rhombohedral ordered Ga0.6Al0.4As0.8P0.2 [R3m, rhombohedral]
functional: PET-OMat-S (machine-learned potential)
formation energy: -0.40 eV per atom

tetragonal Sr3Hf2SnO9 [P4/mmm, tetragonal]
functional: SCAN
hole mass (harmonic mean over directions): 1.341 m_e